the rhodium copper telluride RhCuTe$_{4}$ in P2/m, No. 10 (at 4 GPa) was studied in HSE06 hybrid DFT, where its density of states within about 0.2 eV of the Fermi energy equals 0.272 states/eV per atom.
VZn$_{3}$ intermetallic in P6$_{3}$/mmc, No. 194 was studied in DFT (PBEsol), where its bulk modulus K equals 127 GPa.